Computed values

At the HSE level, CuAgLa<sub>2</sub> (P4/mmm) shows an elastic Debye temperature of 195.1 K. According to GGA-PBEsol, Rh<sub>2</sub>AlSi (P4/mmm) has an elastic Debye temperature of 449.1 K. According to GGA-PBEsol, CdLiCsS<sub>2</sub> (I-4m2) has an elastic Debye temperature of 225.6 K. At the GGA-PBEsol level, MgSrSe<sub>2</sub> (R3m) shows an elastic Debye temperature of 288.3 K. At the GGA-PBEsol level, CaO<sub>2</sub> (Immm) shows an elastic Debye temperature of 529.4 K. At the GGA-PBEsol level, Al<sub>2</sub>CuAgSe<sub>4</sub> (I-4) shows an elastic Debye temperature of 256.6 K. At the GGA-PBEsol level, PdRb<sub>2</sub>H<sub>2</sub> (I4/mmm) shows an elastic Debye temperature of 168.0 K. At the SevenNet-0 (machine-learned potential) level, V<sub>2</sub>MnS<sub>4</sub> (P-1) (remark: not the ground state) shows an elastic Debye temperature of 412.2 K. According to GGA-PBEsol, Pb<sub>2</sub>Si<sub>3</sub> (C2/m) has an elastic Debye temperature of 239.2 K. At the GGA-PBEsol level, IrCu (P4/nmm) shows an elastic Debye temperature of 377.2 K. According to GGA-PBEsol, WTa<sub>2</sub>HfC<sub>4</sub> (Pmm2) has an elastic Debye temperature of 574.4 K. According to GGA-PBEsol, Pd<sub>2</sub>Pt (I4/mmm) has an elastic Debye temperature of 274.7 K. According to GGA-PBEsol, Cu<sub>2</sub>GeS<sub>2</sub>Se (Imm2) has an elastic Debye temperature of 323.4 K. At the MACE-MPA-0+D3(BJ) (machine-learned potential) level, Sb2SiO5 (Cmc21) shows an elastic Debye temperature of 375.1 K. At the GGA-PBEsol level, PbBeSb<sub>2</sub> (I-42d) shows an elastic Debye temperature of 204.4 K. According to HSE, ScInNa<sub>2</sub>S<sub>4</sub> (P-3m1) has an elastic Debye temperature of 345.9 K. According to HSE, AlZn<sub>2</sub>Ba<sub>2</sub> (Immm) has an elastic Debye temperature of 191.6 K. At the GGA-PBEsol level, PtPd2Au (P4/mmm) shows an elastic Debye temperature of 246.4 K. At the GGA-PBEsol level, InAlBSb3 (Pmn21) shows an elastic Debye temperature of 270.8 K. According to GGA-PBEsol, ZnCu<sub>2</sub>SiO<sub>4</sub> (C2/m) has an elastic Debye temperature of 503.9 K. According to GGA-PBEsol, V2RhC (R-3m) has an elastic Debye temperature of 578.5 K. At the MACE-MPA-0 (machine-learned potential) level, Cr6PdPtN2 (Fm-3m) shows an elastic Debye temperature of 442.7 K. At the GGA-PBEsol level, ZnNiPtAl (I-4m2) shows an elastic Debye temperature of 355.4 K. According to GGA-PBEsol, VTiHfN<sub>3</sub> (Imm2) has an elastic Debye temperature of 646.4 K. At the PET-MAD-S 1.6 (machine-learned potential) level, Cs2Au2TiS4 (C222) shows an elastic Debye temperature of 200.0 K. At the GGA-PBEsol level, Sr<sub>2</sub>B<sub>2</sub>S<sub>5</sub> (P1) shows an elastic Debye temperature of 240.7 K. At the GGA-PBEsol level, Pb4SiGe5 (Cm) shows an elastic Debye temperature of 194.4 K. At the SevenNet-l3i5 (machine-learned potential) level, PbZrCaO<sub>5</sub> (P-1) shows an elastic Debye temperature of 370.5 K. According to DFT-LDA, KAsS<sub>2</sub> (P-3m1) has an elastic Debye temperature of 362.4 K. At the GGA-PBEsol level, Cu<sub>3</sub>La (R-3m) shows an elastic Debye temperature of 255.0 K. At the PET-OMAD-S (machine-learned potential) level, SnSi4C3Ge2 (Cm) shows an elastic Debye temperature of 553.7 K. At the GGA-PBEsol level, Zn<sub>3</sub>MgTeSe<sub>3</sub> (Pm) shows an elastic Debye temperature of 245.2 K.